DFT results

EuNi3N3 (space group P4/nmm) by r²SCAN -> crystal density 5.27 g/cm3, energy above the convex hull of competing phases 204 meV per atom, atomisation energy per atom 4.51 eV/atom, total DOS at the Fermi energy 0.59 per eV per atom
CoSiTe4 (space group P2/m) by r2SCAN+rVV10 -> crystal density 6.75 g/cm3, energy above the convex hull of competing phases 80 meV per atom, atomisation energy per atom 3.39 eV/atom, total DOS at the Fermi energy 0.42 per eV per atom